Formula	Symmetry	Functional	Remark	Result
MgCd2Cl6	C2/m	SevenNet-l3i5+D3(BJ) (machine-learned potential)	-	Hill-averaged shear modulus GH 10.53 GPa; Hill-averaged Young's modulus 27.06 GPa; polycrystalline Poisson's ratio ν (Hill average) 0.285
Ba2Mn2AlIn5	I4/mmm	HSE06	not the ground state; doubtful	Hill-averaged shear modulus GH 21.65 GPa; Hill-averaged Young's modulus 48.04 GPa; highest Γ-point phonon frequency of the simulation cell 346.6 cm⁻¹; ΔH_mix relative to BaMnAl3 (Pm-3m) and BaMnIn3 (Pm-3m) 0.782 meV/atom; polycrystalline Poisson's ratio ν (Hill average) 0.109; speed of sound (longitudinal, polycrystalline) 2.898 km s⁻¹
Rh2InSn	I4/mmm	MACE-MPA-0 (machine-learned potential)	doubtful: it relaxed to a cell whose proportions differ from the given one's by over 8%	Hill-averaged shear modulus GH 19.18 GPa; Hill-averaged Young's modulus 54.72 GPa; c11 132.7 GPa; c12 120.0 GPa; c44 38.46 GPa; polycrystalline Poisson's ratio ν (Hill average) 0.427
RuCo5Cu2	Immm	SevenNet-l3i5 (machine-learned potential)	-	Hill-averaged shear modulus GH 77.21 GPa; Hill-averaged Young's modulus 208.3 GPa; highest Γ-point phonon frequency of the simulation cell 293.1 cm⁻¹; polycrystalline Poisson's ratio ν (Hill average) 0.349; speed of sound (longitudinal, polycrystalline) 5.915 km s⁻¹; transverse acoustic velocity vT in polycrystalline form 2.847 km s⁻¹
TiAgAl2	I-4m2	EAM (force field)	doubtful: it relaxed to a cell whose proportions differ from the given one's by over 8%	Hill-averaged shear modulus GH 20.32 GPa; Hill-averaged Young's modulus 56.29 GPa; c11 97.55 GPa; c12 76.08 GPa; c13 72.95 GPa; c33 96.00 GPa
Ca3Mn2CoRu3P6	F222	PET-OMat-S (machine-learned potential)	-	Hill-averaged shear modulus GH 70.07 GPa; Hill-averaged Young's modulus 164.5 GPa; highest Γ-point phonon frequency of the simulation cell 427.6 cm⁻¹; ΔH_mix relative to CaMnRuP2 (I-4m2) and CaCoRuP2 (I-4m2) -7.635 meV/atom; polycrystalline Poisson's ratio ν (Hill average) 0.174; speed of sound (longitudinal, polycrystalline) 5.668 km s⁻¹
Sb3AsAg4Se8	R-3m	PET-OMat-S (machine-learned potential)	-	Hill-averaged shear modulus GH 18.49 GPa; Hill-averaged Young's modulus 50.11 GPa; c11 92.68 GPa; c12 45.38 GPa; c13 44.87 GPa; c33 68.65 GPa
Ta6PdPt	Pm-3	PBEsol	-	Hill-averaged shear modulus GH 98.69 GPa; Hill-averaged Young's modulus 259.7 GPa; highest Γ-point phonon frequency of the simulation cell 246.9 cm⁻¹; ΔH_mix relative to Ta3Pt (Pm-3n) and Ta3Pd (Pm-3n) -2.637 meV/atom; polycrystalline Poisson's ratio ν (Hill average) 0.316; speed of sound (longitudinal, polycrystalline) 4.642 km s⁻¹
Ni3PtPd8Tl4	I4/mmm	MACE-MPA-0 (machine-learned potential)	-	Hill-averaged shear modulus GH 39.64 GPa; Hill-averaged Young's modulus 107.1 GPa; highest Γ-point phonon frequency of the simulation cell 167.7 cm⁻¹; ΔH_mix relative to PtPd2Tl (P4/mmm) and NiPd2Tl (P4/mmm) 2.875 meV/atom; polycrystalline Poisson's ratio ν (Hill average) 0.350; speed of sound (longitudinal, polycrystalline) 3.659 km s⁻¹
Be2Si2PAs3	C2	PBEsol	-	Hill-averaged shear modulus GH 61.41 GPa; Hill-averaged Young's modulus 148.8 GPa; polycrystalline Poisson's ratio ν (Hill average) 0.212
Ba3Sr3Ge2O2	R-3m	MACE-MPA-0 (machine-learned potential)	-	Hill-averaged shear modulus GH 29.86 GPa; Hill-averaged Young's modulus 73.28 GPa; c11 83.81 GPa; c12 24.00 GPa; c13 25.55 GPa; c33 84.87 GPa
MgZn2Cd3SeSTe4	Cm	MACE-MPA-0 (machine-learned potential)	-	Hill-averaged shear modulus GH 15.00 GPa; Hill-averaged Young's modulus 40.09 GPa; highest Γ-point phonon frequency of the simulation cell 252.7 cm⁻¹; ΔH_mix relative to Mg3Cd3SeSTe4 (Cm) and Zn3Cd3SeSTe4 (Cm) 5.799 meV/atom; polycrystalline Poisson's ratio ν (Hill average) 0.337; speed of sound (longitudinal, polycrystalline) 3.501 km s⁻¹